PBEsol run on trigonal Ni₇PtSn₈ (P3̄m1, no. 164) finished: bulk modulus = 131 GPa
r²SCAN run on tetragonal BaGa₄Al₃ (P4/mmm, no. 123), Zn_Al center (8-fold site), 16.7% Zn (remark: doubtful: the k-mesh, or the interpolation on it, may be too coarse) finished: density of states within about 0.4 eV of the Fermi level = 0.233 states/eV per atom